First-principles data

Q: What does r2SCAN meta-GGA give for melilite-type Pr2Be2GeO7?
A: The electron density-of-states effective mass is 0.54 mₑ, the effective density of states for electrons at T = 300 K is 9.9e+18 per cm³, the energy separation between the two lowest conduction bands is 0.53 eV, the hole effective mass m_h* is 7.9 mₑ, the DOS effective mass m*_DOS (holes) is 5.5 mₑ and the effective density of states in the valence band at 300 K is 3.2e+20 per cm³.